cubic Al7Co (Fm-3m), fixed CoPd7 cell; LDA; density of electronic states g(E) within roughly 0.2 eV on either side of the Fermi level: 0.494 states/eV per atom; maximum site-projected spin moment: 0.000 Bohr magnetons
orthorhombic CoSi (Pnma); r2SCAN; minimum optical phonon frequency ω_min at the Γ point (imaginary modes negative): 153.1 cm^-1
BaZnAgSnGe (Imm2); r2SCAN; formation energy: -0.41 eV per atom
tetragonal CaNRh (P4/mmm); optB88-vdW; cell volume per atom: 16.2 Å^3/atom